First-principles data

Compound & Case & Theory & Remark & Alloy formation energy referenced to the corresponding InTe and InS sheets [meV per atom] \\
\hline
In6TeS5 & sheet & PET-OMat-S (machine-learned potential) & doubtful: the cell and its end members may not have kept one structure & 7.669 \\
In2 S1 Te1 & sheet & hybrid DFT (HSE06) & doubtful: it includes the strain energy of another functional's geometry & 12.38 \\
In4 S1 Te3 & sheet & DFT (PBE) & - & 19.15 \\